crystal  space group  case  method  remark  result
D019 MoIr$_3$  -  -  WC  -  electronic density of states near the Fermi level (within about 0.4 eV) 0.627 states/eV per atom
1T-ZrTe$_2$  -  Sr$_{Zr}$ center, site fraction 1/9  TM  doubtful  electronic density of states near the Fermi level (within about 0.4 eV) 0.307 states/eV per atom
tetragonal Al4 Ca2 Ga3 Zn1  No. 115  Sn$_{Ga}$ center (4-fold site), site fraction 1/12  r2SCAN  -  electronic density of states near the Fermi level (within about 0.4 eV) 0.217 states/eV per atom
MnFe3Co  I4mm  neutral Fe vacancy (next to 4 Co and 4 Fe), 25-atom cell  PBEsol  -  electronic density of states near the Fermi level (within about 0.4 eV) 1.039 states/eV per atom; spin polarization P close to the Fermi level 16.41 %; M$_{tot}$ per cell 44.97 Bohr magnetons; largest on-site spin moment 2.563 Bohr magnetons
cubic B6 Co21 Sn2  No. 225  Pt$_{Co}$ center (12-fold site), site fraction 1/21  r2SCAN  -  electronic density of states near the Fermi level (within about 0.4 eV) 0.880 states/eV per atom; spin polarization P close to the Fermi level -51.33 %; M$_{tot}$ per cell 25.69 Bohr magnetons; largest on-site spin moment 1.673 Bohr magnetons
trigonal Al1 Mn8 Ti3  No. 156  vanadium atom occupying a Ti lattice site (next to 3 Al, 12 Mn and 1 Ti), site fraction 1/9  HSE06  doubtful: the cells may differ in a second way, such as a distortion that only some of them made, so their differences needn't come from the stated change  electronic density of states near the Fermi level (within about 0.4 eV) 0.606 states/eV per atom
BaNbP2O8  C2/m  neutral O interstitial, 36-atom cell  PBEsol  -  electronic density of states near the Fermi level (within about 0.4 eV) 0.209 states/eV per atom
Ba2NiSbO6  Fm-3m  -  SCAN  -  electronic density of states near the Fermi level (within about 0.4 eV) 0.165 states/eV per atom
cubic Pd1 Sc1  No. 221  Au$_{Pd}$ center, site fraction 1/16  r2SCAN+SOC  -  electronic density of states near the Fermi level (within about 0.4 eV) 0.641 states/eV per atom
B11 TiAg  -  -  r2SCAN-L  -  electronic density of states near the Fermi level (within about 0.4 eV) 0.576 states/eV per atom
monoclinic Au1 Lu1 Pd3  No. 8  -  HISS  -  electronic density of states near the Fermi level (within about 0.4 eV) 0.348 states/eV per atom
Heusler TaCo$_2$Al  -  Ge$_{Co}$ center, site fraction 1/16  r2SCAN  -  electronic density of states near the Fermi level (within about 0.4 eV) 0.181 states/eV per atom; spin polarization P close to the Fermi level 79.34 %; M$_{tot}$ per cell 17 Bohr magnetons; largest on-site spin moment 1.254 Bohr magnetons